Simulation summary

Formula & Symmetry & System & Theory & Remark & Surface energy γ [J m-2] \\
\hline
trigonal AlCu$_{2}$O$_{2}$(10-10) slab & P-3m1 & - & r²SCAN & - & 1.11 \\
rhombohedral Sn$_{3}$Ac(10-11) slab & R-3m & - & r²SCAN & - & 0.59 \\
orthorhombic Al$_{4}$InSb$_{5}$(1 1 0) slab & Imm2 & - & r2SCAN+rVV10 & - & 0.84 \\
orthorhombic GaZr$_{2}$Si$_{3}$(1 0 3) slab & Pmma & - & r²SCAN & - & 1.53 \\
B8SbAs7 & F-43m & (331) surface & r²SCAN & may be polar & 1.70 \\
rhombohedral Zr$_{2}$BN(01-15) slab & R-3m & - & r²SCAN & - & 2.10 \\
rhombohedral TiGeF$_{6}$(11-20) slab & R3 & - & r²SCAN & - & 0.13 \\
D024 HfPd3 & P63/mmc & (10-11) surface & r²SCAN & - & 2.05 \\
Al17O21N3 & Cm & (001) surface & r2SCAN+rVV10 & may be polar & 2.12 \\
hexagonal TbS$_{3}$H$_{3}$(11-20) slab & P6$_{3}$/m & - & r²SCAN & - & 0.14 \\
orthorhombic Al$_{2}$SbAs(1 1 0) slab & Pmn2$_{1}$ & - & r²SCAN & - & 0.59 \\
orthorhombic PdKCs(0 1 1) slab & Pnma & - & r²SCAN & - & 0.21 \\